Computed values

The (001) surface of monoclinic CrMo8W2 (space group C2/m) (13.4 Å film) was studied in PBEsol, where its E_surf equals 3.81 J/m2.
The (110) surface of tetragonal Al3Rh2Ir (space group P4/mmm) (8.4 Å film) was studied in HSE12 (remark: doubtful: it includes the strain energy of another functional's geometry), where its E_surf equals 2.22 J/m2.
Within r²SCAN+rVV10+SOC, the (001) surface of HfCoSi (space group Pnma) (10.5 Å film) (remark: doubtful: it includes the strain energy of another functional's geometry) is found to have an E_surf of 3.15 J/m2.
Within r2SCAN, the (100) surface of monoclinic Cu9Ca2Sr (space group C2/m) (8.4 Å film) is found to have an E_surf of 0.97 J/m2.
The (001) surface of triclinic CuAg8 (space group P-1) (12.2 Å film) was studied in r2SCAN, where its E_surf equals 1.07 J/m2.
Within PBEsol, the (101) surface of Sc5Au4In (space group P4/mmm) (6.6 Å film) is found to have an E_surf of 1.52 J/m2.
The (110) surface of Tl2ReCl2Br4 (space group C2/m) (23.0 Å film) was studied in r²SCAN+rVV10 (remark: not the ground state), where its E_surf equals 0.17 J/m2.
The (001) surface of monoclinic GeTe2 (space group C2/c) (11.5 Å film) was studied in PBEsol, where its E_surf equals 0.37 J/m2.
Within mBEEF, the (10-10) surface of hexagonal GaPt2Mg (space group P63/mmc) (11.0 Å film) (remark: doubtful: it includes the strain energy of another functional's geometry) is found to have an E_surf of 1.65 J/m2.
Within PET-OMat-S (machine-learned potential), the (110) surface of tetragonal MoTi2Sb (space group P4/mmm) (7.2 Å film) is found to have an E_surf of 1.24 J/m2.
The (010) surface of CaMnF6 (space group C2/m) (5.7 Å film) was studied in r2SCAN, where its E_surf equals 0.56 J/m2.
The (101) surface of tetragonal WO3 (space group P4/ncc) (11.0 Å film) was studied in PBEsol, where its E_surf equals 2.51 J/m2.
Within LDA, the (10-10) surface of rhombohedral Pb3MgS2Se2 (space group R-3m) (3.6 Å film) (remark: doubtful: it includes the strain energy of another functional's geometry) is found to have an E_surf of 0.57 J/m2.
Within r²SCAN+SOC, the (001) surface of cubic Te (space group Pm-3m) (9.7 Å film) (remark: doubtful: it includes the strain energy of another functional's geometry) is found to have an E_surf of 0.16 J/m2.
The (110) surface of cubic HgSr2Ge (space group Fm-3m) (13.6 Å film) was studied in PBEsol, where its E_surf equals 0.64 J/m2.
The (100) surface of Sc5AsTe5 (space group C2/m) (18.1 Å film) was studied in r2SCAN, where its E_surf equals 0.97 J/m2.
Within HISS, the (010) surface of Li2CaBr4 (space group C2/m) (8.5 Å film) (remark: doubtful: it includes the strain energy of another functional's geometry) is found to have an E_surf of 0.26 J/m2.
Within PBEsol, the (101) surface of CoNbGe2 (space group P4/nmm) (13.5 Å film) is found to have an E_surf of 1.91 J/m2.
Within r2SCAN, the (010) surface of orthorhombic ordered Hf0.6Ti0.4C (space group Immm) (6.8 Å film) is found to have an E_surf of 1.81 J/m2.
The (010) surface of Cu2SiSeTe2 (space group Cmc21) (3.5 Å film) was studied in BEEF-vdW (remark: doubtful: it includes the strain energy of another functional's geometry), where its E_surf equals 0.24 J/m2.
Within r²SCAN+rVV10, the (010) surface of FeBi2HfO6 (space group P21/c) (12.0 Å film) (remark: doubtful: it includes the strain energy of another functional's geometry) is found to have an E_surf of 1.04 J/m2.
The (11-20) surface of trigonal Ga2Pd2YBa (space group P-3m1) (9.0 Å film) was studied in r²SCAN+SOC (remark: doubtful: it includes the strain energy of another functional's geometry), where its E_surf equals 0.97 J/m2.
The (110) surface of tetragonal RuVNb4 (space group P4/mmm) (11.2 Å film) was studied in r²SCAN+SOC, where its E_surf equals 2.47 J/m2.
The (101) surface of tetragonal CuMgBa (space group P4/nmm) (7.8 Å film) was studied in PBEsol, where its E_surf equals 0.65 J/m2.
The (110) surface of Mg2TiAu3 (space group P4/mmm) (4.5 Å film) was studied in vdW-DF-C09 (remark: doubtful: it includes the strain energy of another functional's geometry), where its E_surf equals 1.56 J/m2.
Within EAM (force field), the (10-10) surface of trigonal AlAg5 (space group P-3m1) (10.0 Å film) is found to have an E_surf of 1.06 J/m2.
The (010) surface of orthorhombic ReUB4 (space group Cmmm) (13.9 Å film) was studied in PET-OMat-S (machine-learned potential), where its E_surf equals 2.49 J/m2.
Within vdW-DF-cx, the (101) surface of tetragonal Zn5Cu4Rh (space group P4/mmm) (11.6 Å film) (remark: doubtful: it includes the strain energy of another functional's geometry) is found to have an E_surf of 2.24 J/m2.
The (001) surface of Sc3Au2Ga4 (space group C2/m) (14.6 Å film) was studied in HSE06 (remark: doubtful: it includes the strain energy of another functional's geometry), where its E_surf equals 1.13 J/m2.
The (001) surface of orthorhombic PdCs2H2 (space group Pnnm) (8.1 Å film) was studied in LDA (remark: doubtful: it includes the strain energy of another functional's geometry), where its E_surf equals 0.23 J/m2.
Within LDA+SOC, the (111) surface of Cs2WBr6 (space group Fm-3m) (18.3 Å film) (remark: doubtful: it includes the strain energy of another functional's geometry) is found to have an E_surf of 0.13 J/m2.
The (001) surface of orthorhombic Co3FeGe (space group Cmcm) (5.9 Å film) was studied in HSE06 (remark: doubtful: it includes the strain energy of another functional's geometry), where its E_surf equals 1.87 J/m2.